DFT results

Compound	Symmetry	Functional	Result
MnSn2(BO3)2	C2/m	r2SCAN+U+rVV10 shifted to the HSE06 gap	calculated onset–gap separation (E_onset − E_gap) 0.08 eV; threshold energy for direct absorption of 10 per micrometer 3.30 eV; absorption coefficient at 589 nm from direct transitions 0.00 per μm; ideal PCE at 0.5 μm absorber thickness (direct transitions only) 8.2 %
monoclinic Na2BiNpO6	P21/c, monoclinic	r²SCAN	atomic volume 14.1 Å³ per atom